2-atom Cu cluster on TiN(111), with a full layer of O in the places of the next N, and H on one O in three, adsorbed without reacting with the surface by r²SCAN+rVV10 (remark: this method missed its lab check; an idealized termination) → energy of the heaped or upright form less the flat-lying form -0.09 eV
a 4-atom Cu cluster on β-Si3N4(0001) with 6.0 Si-H and 6.0 NH per nm², unreacted with the surface by rev-vdW-DF2 (remark: the same calculation in r2SCAN+rVV10 missed its lab check; rests on an intact structure that is metastable against reacting with the surface; the flat form isn't level) → energy of the heaped or upright form less the flat-lying form 0.02 eV
supported Ag_5 cluster on Ru(0001) with a quarter-monolayer (2×2) adlayer of hcp-site O, adsorbed without reacting with the surface by RPBE (remark: the same calculation in r2SCAN+rVV10 missed its lab check; a larger cell may hold a lower, longer shape) → energy of the heaped or upright form less the flat-lying form -0.03 eV
a 3-atom Ru cluster on α-cristobalite SiO2(101) with 4.9 F per nm², unreacted with the surface by r²SCAN+rVV10 (remark: this method missed its lab check; rests on an intact structure that is metastable against reacting with the surface) → energy of the heaped or upright form less the flat-lying form -0.14 eV
Mo cluster with 5 atoms on Cu(100), adsorbed without reacting with the surface by DFT (PBEsol) (remark: the same calculation in r2SCAN+rVV10 missed its lab check; rests on an intact structure that is metastable against reacting with the surface) → energy of the heaped or upright form less the flat-lying form -0.26 eV
Co_4 on monolayer h-BN, adsorbed without reacting with the surface by HSE06+D3(BJ)//r²SCAN+rVV10 (remark: the same calculation in r2SCAN+rVV10 missed its lab check) → energy of the heaped or upright form less the flat-lying form -0.19 eV
Pd5 cluster adsorbed on the bare WC(0001) surface with W termination, adsorbed without reacting with the surface by DFT (PBEsol) (remark: the same calculation in r2SCAN+rVV10 missed its lab check; a larger cell may hold a lower, longer shape) → energy of the heaped or upright form less the flat-lying form 2.01 eV
a 4-atom Rh cluster on bare monoclinic HfO2(-111), unreacted with the surface by DFT (PBEsol) (remark: the same calculation in r2SCAN+rVV10 missed its lab check) → energy of the heaped or upright form less the flat-lying form -0.82 eV